PET-OMat-S (machine-learned potential) gives the (10-10) surface of Zr3Ru2NiGa3 (P-62m) (12.3 Å film) an E_surf of 1.8 J/m^2.
DFT (PBEsol) gives the YAu6Al(010) surface (C2/m, monoclinic) (8.6 Å thick layer) an E_surf of 1.2 J/m^2.
SevenNet-0 (machine-learned potential) predicts that the Sr2LaAg6(10-10) surface (P6/mmm, hexagonal) (14.2 Å thick layer) has an E_surf of 0.6 J/m^2.
MS0 predicts that the (001) surface of YRuSn2 (Cmcm) (14.7 Å film) (remark: doubtful: it includes the strain energy of another functional's geometry) has an E_surf of 1.3 J/m^2.
DFT (PBEsol) gives the CdHg3Te4(11-20) surface (R3m, rhombohedral) (9.2 Å thick layer) an E_surf of 0.2 J/m^2.
DFT-LDA gives the YZrZn2(110) surface (P4/mmm, tetragonal) (9.6 Å thick layer) (remark: doubtful: it includes the strain energy of another functional's geometry) an E_surf of 1.4 J/m^2.
HSE06 hybrid DFT predicts that the (110) surface of Zn3Al (P4/mmm) (5.9 Å film) (remark: doubtful: it includes the strain energy of another functional's geometry) has an E_surf of 1.0 J/m^2.
vdW-DF3-opt1 gives the Sc2O(11-20) surface (P-3m1, trigonal) (4.8 Å thick layer) (remark: doubtful: it includes the strain energy of another functional's geometry) an E_surf of 1.5 J/m^2.
r2SCAN meta-GGA gives the Na2ZnSiSe4(100) surface (I-4, tetragonal) (10.0 Å thick layer) (remark: doubtful: it includes the strain energy of another functional's geometry) an E_surf of 0.3 J/m^2.
DFT (PBEsol) predicts that the RbSbTe2(11-20) surface (R3m, rhombohedral) (8.9 Å thick layer) has an E_surf of 0.2 J/m^2.
optB86b-vdW predicts that the (100) surface of Ta4Mo3 (C2/m) (10.1 Å film) (remark: doubtful: it includes the strain energy of another functional's geometry) has an E_surf of 3.2 J/m^2.
SevenNet-0 (machine-learned potential) gives the LaCuIrGe2(100) surface (I-4m2, tetragonal) (6.3 Å thick layer) an E_surf of 0.8 J/m^2.
r2SCAN meta-GGA predicts that the V11Pt(001) surface (Immm, orthorhombic) (6.2 Å thick layer) has an E_surf of 3.2 J/m^2.
r2SCAN-L gives the Sc6As5Se(010) surface (C2/m, monoclinic) (11.5 Å thick layer) (remark: doubtful: it includes the strain energy of another functional's geometry) an E_surf of 1.5 J/m^2.
GAM gives the (001) surface of VNbO4 (C2/m) (6.2 Å film) (remark: doubtful: it includes the strain energy of another functional's geometry) an E_surf of 0.4 J/m^2.
WC predicts that the Ti2PtSi2(100) surface (P4/mbm, tetragonal) (15.4 Å thick layer) (remark: doubtful: it includes the strain energy of another functional's geometry) has an E_surf of 2.3 J/m^2.
BEEF-vdW gives the CoAuIn3(11-20) surface (P3m1, trigonal) (4.5 Å thick layer) (remark: doubtful: it includes the strain energy of another functional's geometry) an E_surf of 0.7 J/m^2.
DFT-LDA gives the Zn2Al3(0001) surface (P-3m1, trigonal) (11.5 Å thick layer) (remark: doubtful: it includes the strain energy of another functional's geometry) an E_surf of 0.8 J/m^2.
MS-PBEl predicts that the (311) surface of Ag3Te (Pm-3m) (7.7 Å film) (remark: doubtful: it includes the strain energy of another functional's geometry) has an E_surf of 0.2 J/m^2.
DFT (PBEsol) predicts that the NbW4Mo(010) surface (Amm2, orthorhombic) (6.3 Å thick layer) (remark: doubtful: the cells may differ in a second way, such as a distortion that only some of them made, so their differences needn't come from the stated change) has an E_surf of 4.0 J/m^2.
r2SCAN meta-GGA gives the In3Se2(10-11) surface (R-3m, rhombohedral) (3.5 Å thick layer) an E_surf of 0.5 J/m^2.
TM predicts that the Ra2SrPo3(10-10) surface (P-3m1, trigonal) (17.4 Å thick layer) (remark: doubtful: it includes the strain energy of another functional's geometry) has an E_surf of 0.7 J/m^2.
r2SCAN meta-GGA predicts that the Sc5PdGa4(110) surface (P4/mmm, tetragonal) (4.7 Å thick layer) has an E_surf of 1.3 J/m^2.
r2SCAN meta-GGA gives the Ag2SiS3(100) surface (Cmc21, orthorhombic) (5.7 Å thick layer) an E_surf of 0.2 J/m^2.